DFT results

With r²SCAN, we obtain for FeNi9Ge2 (P4/mmm) a shear modulus of 101 GPa, a Young's modulus of 261 GPa, a Poisson ratio of 0.29, a density of 9.18 g/cm³, a hydrostatic bulk modulus of 212 GPa and a universal anisotropy index of 0.38.

With r²SCAN, we obtain for the Y-Pd-Ag compound YPdAg2 (I4/mmm) a shear modulus of 28.3 GPa, a Young's modulus of 77.6 GPa, a Poisson ratio of 0.37, a density of 9.05 g/cm³, a hydrostatic bulk modulus of 101 GPa and a universal anisotropy index of 1.5.

Calculations on Sm2(CN2)3 (C2/m) with r²SCAN yield a shear modulus of 40.1 GPa, a Young's modulus of 107 GPa, a Poisson ratio of 0.33, a density of 4.68 g/cm³, a hydrostatic bulk modulus of 92.0 GPa and a universal anisotropy index of 2.0.

Calculations on BaPd8P4 (I4/m) with r²SCAN yield a shear modulus of 32.7 GPa, a Young's modulus of 90.7 GPa, a Poisson ratio of 0.39, a density of 8.20 g/cm³, a hydrostatic bulk modulus of 133 GPa and a universal anisotropy index of 0.31.

With r²SCAN, we obtain for Zr4GeC2S (P-6m2) a shear modulus of 104 GPa, a Young's modulus of 258 GPa, a Poisson ratio of 0.23, a density of 6.38 g/cm³, a hydrostatic bulk modulus of 160 GPa and a universal anisotropy index of 0.07.

Calculations on V3AsO9 (Cc) with r²SCAN yield a shear modulus of 7.5 GPa, a Young's modulus of 17.9 GPa, a Poisson ratio of 0.19, a density of 2.62 g/cm³, a hydrostatic bulk modulus of 8.4 GPa and a universal anisotropy index of 1.6.

In the lab, ZnO (P63mc) shows a shear modulus of 44.2 GPa, a Young's modulus of 124 GPa (298 K) and a density of 5.6 g/cm³ (pigment). In the lab, ZnO (wurtzite, P63mc) shows a Poisson's ratio of 0.353 (single crystal, 298 K, Hill average from single-crystal constants, ultrasonic pulse) and a bulk modulus of 139.4 GPa. Calculations on zinc oxide (ZnO) (P3m1) with r²SCAN yield a shear modulus of 41.4 GPa, a Young's modulus of 114 GPa, a Poisson ratio of 0.37, a density of 5.73 g/cm³, a hydrostatic bulk modulus of 150 GPa and a universal anisotropy index of 0.81.

With r²SCAN, we obtain for the Ti-Co-Pt-Ga compound TiCoPtGa (F-43m) a shear modulus of 72.8 GPa, a Young's modulus of 194 GPa, a Poisson ratio of 0.33, a density of 11 g/cm³, a hydrostatic bulk modulus of 190 GPa and a universal anisotropy index of 2.1.

With r²SCAN, we obtain for the Zr-Ni-Zn compound ZrNiZn (P-62m) a shear modulus of 47.7 GPa, a Young's modulus of 129 GPa, a Poisson ratio of 0.35, a density of 7.74 g/cm³, a hydrostatic bulk modulus of 144 GPa and a universal anisotropy index of 1.2.

With r²SCAN, we obtain for Sc6SbSe5 (C2/m) a shear modulus of 44.6 GPa, a Young's modulus of 114 GPa, a Poisson ratio of 0.27, a density of 5.13 g/cm³, a hydrostatic bulk modulus of 83.6 GPa and a universal anisotropy index of 1.6.

Calculations on Ca2CdAs2 (calcium cadmium arsenide) (Cmc2_1) with r2SCAN+rVV10 yield a shear modulus of 30.4 GPa, a Young's modulus of 75.5 GPa, a Poisson ratio of 0.24, a density of 4.54 g/cm³, a hydrostatic bulk modulus of 45.2 GPa and a universal anisotropy index of 0.77.

With r2SCAN+rVV10, we obtain for LaGaSe2 (C2) a shear modulus of 39.2 GPa, a Young's modulus of 97.7 GPa, a Poisson ratio of 0.25, a density of 6.18 g/cm³, a hydrostatic bulk modulus of 63.9 GPa and a universal anisotropy index of 0.37.